Simulation summary

| formula | space group | functional | optical dielectric constant (real part, 633 nm) | optical dielectric constant (imaginary part, 633 nm) |
|---|---|---|---|---|
| tetragonal intermetallic La2PdZn4Al3 | P-4m2, No. 115 | DFT (r2SCAN) | -6.0 | 21 |
| monoclinic intermetallic LaMg3Ni | P21/m, No. 11 | DFT (r2SCAN) | -9.9 | 20 |
| La3Ni3Si7 | Amm2 | DFT (r2SCAN) | -0.98 | 20 |
| hexagonal titanium palladium antimonide (Ti6PdSb2) | P-62m, No. 189 | DFT (r2SCAN) | -1.4 | 21 |
| cubic intermetallic CaSn7 | Fm-3m, No. 225 | DFT (r2SCAN) | -35 | 22 |
| monoclinic yttrium nickel germanide (Y3Ni2Ge4) | C2/m, No. 12 | DFT (r2SCAN) | 2.3 | 15 |
| tetragonal intermetallic ZrCo2Ni4 | I4/mmm, No. 139 | DFT (r2SCAN) | -4.7 | 27 |
| orthorhombic intermetallic PdAu5Zn6 | Cmmm, No. 65 | DFT (r2SCAN) | -14 | 4.2 |
| rhombohedral cerium praseodymium nitride (CePrN2) | R-3m, No. 166 | DFT (r2SCAN) | 1.9 | 9.9 |
| cubic potassium zinc fluoride (K3Zn4F12) | Im-3m, No. 229 | DFT (r2SCAN) | 1.2 | 0.32 |
| rhombohedral TiSe2 (titanium(IV) selenide) | R-3m, No. 166 | r2SCAN+rVV10 | -1.5 | 7.5 |
| Ba2In4Ga3Bi | P-4m2 | DFT (r2SCAN) | -2.7 | 24 |
| Sc8C3OSe4 | R-3m | DFT (r2SCAN) | 11 | 5.1 |
| monoclinic AsP2S3Th6 | C2/m, No. 12 | DFT (r2SCAN) | -5.8 | 4.7 |
| tetragonal lanthanum cobalt rhodium boride (LaCoRh2B) | P4/mmm, No. 123 | DFT (r2SCAN) | 11 | 28 |
| rhombohedral AsLa2Te | R-3m, No. 166 | r2SCAN+rVV10 | 7.1 | 1.6 |